Computed values

## Cs2Cu2ThSe4 in C2/m
r2SCAN+rVV10 shifted to the HSE06 gap results
n(589 nm) nearly ⊥ ab: 2.52
index of refraction along b at a wavelength of 589 nm: 2.71
principal refractive index at 589 nm (3° from a): 2.85

## Cs2Li2USe4 in C2/m
r2SCAN+rVV10 shifted to the HSE06 gap results
principal index of refraction at λ = 589 nm with vibration direction 4° from c: 2.11
refractive index at 589 nm for light polarized almost perpendicular to the bc plane: 2.22
index of refraction along b at a wavelength of 589 nm: 2.23

## Cs2RbOCl in Cmcm
r2SCAN+rVV10 shifted to the HSE06 gap results
refractive index for 589 nm light polarised parallel to the a-axis: 1.82
index of refraction along b at a wavelength of 589 nm: 1.81
refractive index for 589 nm light polarised parallel to the c-axis: 1.75

## K2ZnS2 in Ibam
r2SCAN+rVV10 shifted to the HSE06 gap results
refractive index for 589 nm light polarised parallel to the a-axis: 1.99
index of refraction along b at a wavelength of 589 nm: 1.99
refractive index for 589 nm light polarised parallel to the c-axis: 2.07

## Na3DyY2S6 in C2/m
r2SCAN shifted to the HSE06 gap results
refractive index at 589 nm normal to the ab plane: 2.22
index of refraction along b at a wavelength of 589 nm: 2.35
refractive index for 589 nm light polarised parallel to the a-axis: 2.35

## BaSr2SnS4 in Imma
r2SCAN+rVV10 shifted to the HSE06 gap results
refractive index for 589 nm light polarised parallel to the a-axis: 2.60
index of refraction along b at a wavelength of 589 nm: 2.62
refractive index for 589 nm light polarised parallel to the c-axis: 2.60

## Zn2NiIrO6 in P21/c
r2SCAN+U shifted to the HSE06 gap results
principal refractive index at 589 nm (12° from a): 3.49
principal index of refraction at λ = 589 nm with vibration direction 46° from c: 3.08
index of refraction along b at a wavelength of 589 nm: 4.07

## MgNiO2 in I41/amd
r2SCAN+U shifted to the HSE06 gap results
RI at 589 nm (polarization ⊥ c): 1.99
refractive index for 589 nm light polarised parallel to the c-axis: 1.92

## RbNp2Cl7 in Cmmm
r2SCAN+rVV10 shifted to the HSE06 gap results
refractive index for 589 nm light polarised parallel to the a-axis: 1.74
index of refraction along b at a wavelength of 589 nm: 1.77
refractive index for 589 nm light polarised parallel to the c-axis: 1.76

## BaGeF4 in P4/nmm
r2SCAN+rVV10 shifted to the HSE06 gap results
RI at 589 nm (polarization ⊥ c): 1.77
refractive index for 589 nm light polarised parallel to the c-axis: 1.69

## C15H16BrNO5 in P-1
r2SCAN+rVV10 shifted to the HSE06 gap results
principal refractive index at 589 nm (21° from a): 1.59
real part of the refractive index at 589 nm with the electric field 35° off the b axis: 1.77
principal index of refraction at λ = 589 nm with vibration direction 14° from c: 1.86

## ordered BaAgSb0.5P0.5 in P-6m2
r2SCAN+rVV10 shifted to the HSE06 gap results
RI at 589 nm (polarization ⊥ c): 5.11
refractive index for 589 nm light polarised parallel to the c-axis: 3.75

## ZnFeF4 in Cmmm
r2SCAN+U shifted to the HSE06 gap results
refractive index for 589 nm light polarised parallel to the a-axis: 1.55
index of refraction along b at a wavelength of 589 nm: 1.54
refractive index for 589 nm light polarised parallel to the c-axis: 1.56

## Co4Ta2O9 in P-3c1
r2SCAN+U shifted to the HSE06 gap results
RI at 589 nm (polarization ⊥ c): 2.20
refractive index for 589 nm light polarised parallel to the c-axis: 2.11

## Na2MgRhF8 in Cmmm
r2SCAN shifted to the HSE06 gap results
refractive index for 589 nm light polarised parallel to the a-axis: 1.59
index of refraction along b at a wavelength of 589 nm: 1.51
refractive index for 589 nm light polarised parallel to the c-axis: 1.59

## TlFeS2 in C2/m
r2SCAN shifted to the HSE06 gap results
principal refractive index at 589 nm (24° from a): 2.87
principal index of refraction at λ = 589 nm with vibration direction 52° from c: 2.96
index of refraction along b at a wavelength of 589 nm: 3.21